First-principles data

[DFT (PBEsol)] ordered Hg0.4Cd0.6 [C2/m]: average distance from the Cd site to its 12 nearest neighbors = 3.182 Å
[DFT (r2SCAN)] CdBaLi2Sb2 [C2/m]: average distance from the Cd site to its 12 nearest neighbors = 3.105 Å
[DFT (r2SCAN)] ordered BaMg0.5Cd0.5Zn2Au2 [C2/m]: average distance from the Cd site to its 12 nearest neighbors = 2.975 Å